When strontium-site silver in double perovskite Sr2AlTaO6 (space group Fm-3m) (sublattice concentration 1/8) is calculated with DFT-PBEsol, the computed widest gap in the density of states around EF is 3.754 eV and the computed HOMO-LUMO gap is 0.000 eV.

When ScTi3AsP (space group Amm2) is calculated with DFT-PBEsol, the density of states N(E) averaged over approximately EF ± 0.4 eV is 0.769 states/eV per atom and the enthalpy of mixing ΔH_mix from the I4mm end members ScTi3As2 and ScTi3P2 is 8.781 meV/atom.

We ran PBEsol+SOC on the (100) facet of NdRh2P2 (space group P4/nmm) (d_slab = 4.1 Å) (remark: doubtful: the cells may be in different spin or electronic states, so their differences needn't come from the stated change) and found that its density of states N(E) averaged over approximately EF ± 0.2 eV is 1.897 states/eV per atom and its maximum on-site orbital magnetic moment (absolute value) is 2.066 μB.

We ran PET-OMat-S (machine-learned potential) on sulfur-site phosphorus (site 2 of 3) in InGaS3 (space group P6_1) (sublattice concentration 1/18) and found that its substitution energy is 1.96 eV.

We ran DFT-r2SCAN on the (11-20) surface of Ti2N (space group P-31m) (10.2 Å film) and found that its γ_surf is 2.76 J/m2.

We ran DFT (LDA) on aluminum-site zinc in L12 TiAl3 (sublattice concentration 1/24) (remark: doubtful: it includes the strain energy of another functional's geometry) and found that its substitution energy is -0.12 eV.

We ran DFT-PBEsol on ordered TiSi0.5Ge1.5 (space group C222) and found that its density of states N(E) averaged over approximately EF ± 0.4 eV is 0.386 states/eV per atom.

When indium-site mercury (site 2 of 4) in In4Ga2AsSb5 (space group P3m1) (sublattice concentration 1/12) is calculated with MACE-MPA-0 (machine-learned potential), the substitution energy is 0.51 eV.

When a neutral selenium vacancy in Sb2OSSe (space group C2/m) (calculated in a cell of 30 atoms) is calculated with DFT (LDA), the computed widest gap in the density of states around EF is 0.648 eV and the computed HOMO-LUMO gap is 0.648 eV.

We ran PET-OMat-S (machine-learned potential) on La2NiAgZn (space group P2_1/m) and found that its volume is 23.9 Å³/atom.

When a neutral nickel vacancy (site 1 of 2) in LiNi2IO6 (space group R3) (calculated in a cell of 40 atoms) is calculated with SCAN+rVV10, the net magnetic moment of the simulation cell (spin only) is 0.000 μB and the maximum site-projected spin moment is 1.686 μB.

When iron-site chromium (site 1 of 3) in Fe6Pt3PdNi2 (space group P4/mmm) (16.7% Cr doping) is calculated with DFT-HSE06, the density of states N(E) averaged over approximately EF ± 0.4 eV is 0.462 states/eV per atom, the spin polarization near the Fermi level is -39.16 %, the net magnetic moment of the simulation cell (spin only) is 21.57 μB and the maximum site-projected spin moment is 3.415 μB.

We ran mBEEF on AgAuSn (space group F-43m) and found that its density of states N(E) averaged over approximately EF ± 0.4 eV is 0.378 states/eV per atom.

We ran DFT-PBEsol on MgSc4Ir2Cu (space group R-3m) and found that its density of states N(E) averaged over approximately EF ± 0.4 eV is 0.662 states/eV per atom.

We ran DFT-r2SCAN on the (100) facet of Hf5N4 (space group I4/m) (d_slab = 3.5 Å) and found that its density of states N(E) averaged over approximately EF ± 0.2 eV is 0.588 states/eV per atom.

When the (0001) facet of Rh2Cu2Zn3 (space group R-3m) (d_slab = 12.0 Å) is calculated with r2SCAN+SOC, the electron work function is 4.64 eV.